Calculated properties

Ag2Al2STe3 (space group C2, monoclinic) was studied in GGA-PBEsol, where its volume equals 27.3 Å³ per atom.

Within PET-MAD-S 1.6 (machine-learned potential), GeSi5 (space group P2/c, monoclinic) is found to have a volume of 20.6 Å³ per atom.